First-principles data

We ran rigid-ion Morse (force field) on orthorhombic Mg$_{5}$ZnO$_{6}$ (space group Cmmm, No. 65) (under biaxial strain of -1% in the (001) plane) and found that its volume is 9.3 Å³ per atom.
When trigonal BaAlSiH (space group P3m1, No. 156) is calculated with DFT (PBE), the volume is 21.1 Å³ per atom.